Computed values

Task: estimate the r2SCAN result for aluminum fluoride oxide [P2_1/c].
Answer: E_form -3.50 eV per atom

Task: estimate the r2SCAN result for Y3Pd2Ag [Cmmm].
Answer: E_form -0.69 eV per atom